bixbyite In2O3 in Ia-3, Tc on In's site, on the In site with 6 O neighbours at a mean 2.19 Å, net spin 1 μB at charge +3 and 2 μB at charge +2 / DFT-HSE06 (remark: the host also self-traps holes; such energies were too low in their lab check) / vertical optical transition energy for hole ionization at q = +3 1.84 eV
alpha-Al2O3, Si substitutional on Al, net magnetization 0 μB (q = +1), 1 μB (q = 0) / DFT-HSE06 (remark: one charge is never the lowest (negative U); such energies were too low in their lab check) / vertical electron photoionization energy of the defect in charge state 0 3.35 eV / Eem^vert (h⁺ capture, initial q = 0) 4.76 eV
polar orthorhombic HfO2 in Pca2_1, W substitutional on Hf, net magnetization 1 μB (q = -3), 0 μB (q = -4) / DFT-r2SCAN (remark: such energies were too low in their lab check) / vertical electron photoionization energy of the defect in charge state -4 1.45 eV / Eem^vert (h⁺ capture, initial q = -4) 3.49 eV
anatase (O2Ti), Mg substitutional on Ti, net magnetization 2 μB (q = +2), 1 μB (q = +1) / DD-r2SCAN (remark: the same atoms are lower as another defect; the host also self-traps holes; such values missed their lab check) / vertical optical transition energy for hole ionization at q = +2 2.25 eV
low quartz (O2Si), complex formed by Cu in an interstitial position and a B substitutional on Si, total magnetic moment 1 μB for q = -1 and 0 μB for q = -2, metastable configuration at q = -2 / DFT-r2SCAN (remark: one charge is never the lowest (negative U); such energies were too low in their lab check) / vertical electron photoionization energy of the defect in charge state -2 2.38 eV / Eem^vert (h⁺ capture, initial q = -2) 4.22 eV
baddeleyite (O2Zr), Tc substitutional on Zr, net magnetization 0 μB (q = +3), 1 μB (q = +2) / DD-r2SCAN (remark: the host also self-traps holes; such values missed their lab check) / vertical optical transition energy for hole ionization at q = +3 1.82 eV
diamond cubic Si, complex formed by F in an interstitial position and Sn at a substitutional site, total magnetic moment 0 μB for q = +1 and 1 μB for q = 0, metastable configuration at q = +1 / HISS (remark: it has rearranged away from the named sites; one charge is never the lowest (negative U); the pair isn't bound at some charges; such values missed their lab check) / vertical electron photoionization energy of the defect in charge state 0 0.33 eV / Eem^vert (h⁺ capture, initial q = 0) 1.09 eV